First-principles data

One Ne atom in amorphous Y2Si2O7 (at one cell's bottleneck, in a ring of 2 Y, 2 Si and 4 O atoms, centred 1.51 Å from the nearest atom of the undisturbed glass, closest contact Ne to O 2.22 Å) was studied in transition-state theory on r2SCAN+rVV10 (remark: not checked against measurements; a learned potential made the glass; bonds of the glass change; uncertain by an order of magnitude or more; a real film may be far more permeable), where its log10 of that cell's dilute-gas permeability in mol/(m s Pa) at 25 °C equals -46.9, its log10 of that cell's dilute-gas permeability in mol/(m s Pa) at 200 °C equals -34.7, its log10 of that cell's dilute-gas permeability in mol/(m s Pa) at 400 °C equals -28.5 and its log10 of that cell's dilute-gas permeability in mol/(m s Pa) at 900 °C equals -22.2.
Within transition-state theory on r2SCAN+rVV10, one Kr atom in amorphous-phase GeS$_{2}$ (remark: not checked against measurements; a learned potential made the glass; uncertain by an order of magnitude or more; a real film may be far more permeable; in some cells what the saddle joins is unconfirmed, or the barrier is only a lower bound for its path) is found to have a log10 permeability in mol/(m s Pa) at 25 °C (dilute-gas limit, median of 5 cells) of -25.6, a log10 permeability in mol/(m s Pa) at 200 °C (dilute-gas limit, median of 5 cells) of -21.4 and a log10 permeability in mol/(m s Pa) at 400 °C (dilute-gas limit, median of 5 cells) of -19.2.
One Kr atom in amorphous-phase Zr$_{2}$Al$_{2}$O$_{7}$ was studied in transition-state theory on rev-vdW-DF2 on r2SCAN+rVV10 geometries (remark: not checked against measurements; a learned potential made the glass; uncertain by an order of magnitude or more; a real film may be far more permeable; in some cells the gas only turns or shifts at the saddle, or a lower path may be missing, or what the saddle joins is unconfirmed, or the barrier is only a lower bound for its path), where its log10 permeability in mol/(m s Pa) at 25 °C (dilute-gas limit, median of 5 cells) equals -122.1, its log10 permeability in mol/(m s Pa) at 200 °C (dilute-gas limit, median of 5 cells) equals -82.3 and its log10 permeability in mol/(m s Pa) at 400 °C (dilute-gas limit, median of 5 cells) equals -62.2.